Calculated properties

Formula, Symmetry, Case, Method, Remark, Result
GaP, No. 216, "Li interstitial at the P-core 90° Shockley partial dislocation, Burgers vector 1/6⟨112⟩, line along ⟨110⟩, glide plane (111), core structure: glide set, with the double-period reconstruction, one defect per 15.4 Å of line", HSE06 on r2SCAN geometries, not checked against measurements, equilibrium charge state q at the dislocation core for E_F = E_VBM + E_g/2 -1 e; equilibrium charge state q in the bulk for E_F = E_VBM + E_g/2 1 e
SiC, No. 216, "H interstitial at the C-core 90° Shockley partial dislocation, Burgers vector 1/6⟨112⟩, line along ⟨110⟩, glide plane (111), core structure: glide set, with the double-period reconstruction, one defect per 12.3 Å of line", HSE06 on r2SCAN geometries, not checked against measurements, "equilibrium charge state q at the dislocation core for E_F = E_VBM + E_g/2 0.00 e; equilibrium charge state q in the bulk for E_F = E_VBM + E_g/2 1 e; (+1/0) transition level above the bulk valence band maximum for the defect at the dislocation core 1.08 eV; (0/-1) transition level above the bulk valence band maximum for the defect at the dislocation core 2.09 eV; charge transition level ε(+1/-1) in the bulk, relative to the VBM 1.75 eV"
Ge, Fd-3m, "S on Ge's site at the Lomer edge dislocation, Burgers vector 1/2⟨110⟩, line along ⟨110⟩, glide plane (001), core structure: 5/7 ring, one defect per 16.1 Å of line", HSE06 on r2SCAN geometries, not checked against measurements; an electronic state is unsure; the crystal between the cell's cores is strongly sheared, "ground-state charge of the core-segregated defect, Fermi level 12% of the gap above the valence band edge 2 e; stable q (bulk site, E_F 12% of the way from VBM to CBM) 2 e; charge transition level ε(+2/+1) in the bulk, relative to the VBM 0.33 eV; charge transition level ε(+1/0) in the bulk, relative to the VBM 0.44 eV"